Formula  Case  Functional  Remark  Result
MgZnO2 (Pmc21) with Nb on 6.25% of the Zn sites (1.3×10²¹ cm⁻³)  ordered alloy, periodic array of neutral dopants, at the undoped r2SCAN lattice, no spin-orbit coupling  TASK on r2SCAN geometries  the same calculation in HSE06 missed its lab check  optical effective mass along a (undoped host with as many electrons in rigid bands) 0.502 m_e; optical effective mass along b (undoped host with as many electrons in rigid bands) 0.531 m_e; optical effective mass along c (undoped host with as many electrons in rigid bands) 0.513 m_e
amorphous Ga-Zn-O with Ga:Zn = 5:1  O atom (bonded to 3 Ga; 2.72 Å from the defect) at an O vacancy holding two H (charge 0; as two H on metals; the missing O was bonded to 3 Ga; nearest metals Ga at 1.9 Å, Ga at 2.1 Å, Ga at 2.6 Å, Ga at 3.0 Å and Ga at 3.4 Å)  DFT (r2SCAN)  not checked against measurements; a learned potential made the glass; with the core hole its sign may differ  initial-state O 1s binding-energy shift (relative to its element's mean in the defect-free film) -0.49 eV; initial-state O 1s binding-energy shift (relative to the same atom without the defect) -0.21 eV